r²SCAN on HSE06 geometries run on alpha-Al2O3 (space group R-3c), Mg on Al's site next to Zn on Al's site, charge +1, spin 3/2, about C1 symmetry, nucleus: O with 3 Al at 1.84 to 1.96 Å and 1 Zn at 1.93 Å, 6.58 Å from the atom with the most spin (remark: in a test radical the isotropic part was over 25% off the all-electron value) finished: isotropic hyperfine parameter a for ¹⁷O = -10.4 MHz, ¹⁷O dipolar hyperfine coupling T (A∥ = a_iso + 2T) = -9.33 MHz
HSE06 run on ferroelectric orthorhombic hafnium oxide, V_O-Ti_Hf pair, charge -1, spin 1/2, on the O site with 4 Hf at a mean 2.18 Å, about C1 symmetry, nucleus: O with 1 Ti at 2.09 Å and 3 Hf at 2.15 to 2.27 Å, 2.09 Å from the atom with the most spin (remark: the electron may be partly the host's own) finished: isotropic hyperfine parameter a for ¹⁷O = 2.99 MHz, ¹⁷O dipolar hyperfine coupling T (A∥ = a_iso + 2T) = -1.59 MHz, Voronoi spin population of the atom = 0.011 electrons, net p-electron spin within the atom's projector augmented-wave sphere = -0.003 electrons
PBEsol on HSE06 geometries run on rock-salt magnesium oxide, Ti_Mg-B_Mg pair, charge +1, spin 1, about C1 symmetry, nucleus: O with 5 Mg at 2.09 to 2.13 Å and 1 Ti at 2.13 Å, 2.13 Å from the atom with the most spin finished: isotropic hyperfine parameter a for ¹⁷O = -0.45 MHz, ¹⁷O dipolar hyperfine coupling T (A∥ = a_iso + 2T) = -2.54 MHz, ¹⁷O NQCC = 0.69 MHz, Voronoi spin population of the atom = 0.040 electrons
PBEsol on HSE06 geometries run on monoclinic zirconia (space group P2_1/c, No. 14), C_O-Al_Zr pair, charge 0, spin 1/2, on the O site with 3 Zr at a mean 2.09 Å, about C1 symmetry, nucleus: O with 3 Zr at 2.03 to 2.17 Å, 2.98 Å from the atom with the most spin (remark: this charge is never the stable one) finished: isotropic hyperfine parameter a for ¹⁷O = -6.53 MHz, ¹⁷O dipolar hyperfine coupling T (A∥ = a_iso + 2T) = -2.65 MHz, ¹⁷O NQCC = 0.44 MHz, Voronoi spin population of the atom = 0.022 electrons
PBEsol on HSE06 geometries run on wurtzite zinc oxide, Os_Zn, charge +3, spin 1/2, about Cs symmetry, nucleus: O with 1 Os at 1.79 Å and 2 Zn at 2.16 Å, 1.79 Å from the atom with the most spin finished: isotropic hyperfine parameter a for ¹⁷O = -5.05 MHz, ¹⁷O dipolar hyperfine coupling T (A∥ = a_iso + 2T) = -23.1 MHz, ¹⁷O NQCC = 3.89 MHz, Voronoi spin population of the atom = 0.144 electrons
r²SCAN on HSE06 geometries run on hexagonal lanthanum oxide, N_O-N_O pair, charge +3, spin 1/2, on the O site with 4 La at a mean 2.39 Å and the O site with 4 La at a mean 2.39 Å, about Ci symmetry, nucleus: O with 6 La at 2.55 to 2.92 Å, 3.29 Å from the atom with the most spin, mean of 4 alike (remark: in a test radical the isotropic part was over 25% off the all-electron value) finished: isotropic hyperfine parameter a for ¹⁷O = -2.21 MHz, ¹⁷O dipolar hyperfine coupling T (A∥ = a_iso + 2T) = -1.63 MHz
r²SCAN on HSE06 geometries run on β-gallium oxide, Mg_Ga-Fe_Ga pair, charge -1, spin 5/2, on the Ga site with 6 O at a mean 2.00 Å and the Ga site with 6 O at a mean 2.00 Å, about C1 symmetry, nucleus: O with 1 Ga at 1.81 Å, 1 Fe at 1.89 Å and 1 Mg at 2.04 Å, 1.89 Å from the atom with the most spin (remark: in a test radical the isotropic part was over 25% off the all-electron value) finished: isotropic hyperfine parameter a for ¹⁷O = -17.1 MHz, ¹⁷O dipolar hyperfine coupling T (A∥ = a_iso + 2T) = -2.22 MHz
PBEsol on HSE06 geometries run on HfSiO4 (space group I41/amd), B on Si's site next to interstitial H, charge -1, spin 1/2, about C1 symmetry, nucleus: O with 1 Si at 1.65 Å and 2 Hf at 2.10 to 2.12 Å, 2.61 Å from the atom with the most spin (remark: this charge is never the stable one) finished: isotropic hyperfine parameter a for ¹⁷O = -61.5 MHz, ¹⁷O dipolar hyperfine coupling T (A∥ = a_iso + 2T) = -7.55 MHz, ¹⁷O NQCC = -2.23 MHz, Voronoi spin population of the atom = 0.059 electrons
HSE06 run on HfZrO4 (HZO) (space group Pc, No. 7), H_i-Ta_Hf pair, polar orthorhombic phase, Hf and Zr in alternate (001) planes, charge +1, spin 1/2, about C1 symmetry, nucleus: O with 1 Hf at 2.12 Å, 2 Zr at 2.15 to 2.23 Å and 1 Ta at 2.22 Å, 2.22 Å from the atom with the most spin (remark: this charge is never the stable one) finished: isotropic hyperfine parameter a for ¹⁷O = 0.21 MHz, ¹⁷O dipolar hyperfine coupling T (A∥ = a_iso + 2T) = -3.64 MHz, ¹⁷O NQCC = 0.76 MHz, asymmetry parameter of the electric-field-gradient (EFG) tensor = 0.57, Voronoi spin population of the atom = 0.036 electrons, net p-electron spin within the atom's projector augmented-wave sphere = 0.009 electrons
PBEsol on HSE06 geometries run on α-quartz GeO2 (space group P3121), S on O's site, charge +1, spin 1/2, about C1 symmetry, nucleus: O with 2 Ge at 1.72 to 1.77 Å, 3.09 Å from the atom with the most spin (remark: a lower, rearranged state exists) finished: isotropic hyperfine parameter a for ¹⁷O = 0.68 MHz, ¹⁷O dipolar hyperfine coupling T (A∥ = a_iso + 2T) = -3.28 MHz, ¹⁷O NQCC = -7.69 MHz, Voronoi spin population of the atom = 0.018 electrons
r²SCAN on HSE06 geometries run on α-quartz silica, V_Si-S_O pair, charge -1, spin 1/2, about C1 symmetry, nucleus: O with 1 Si at 1.58 Å, 2.22 Å from the atom with the most spin (remark: this charge is never the stable one; in a test radical the isotropic part was over 25% off the all-electron value) finished: isotropic hyperfine parameter a for ¹⁷O = -147 MHz, ¹⁷O dipolar hyperfine coupling T (A∥ = a_iso + 2T) = -45.2 MHz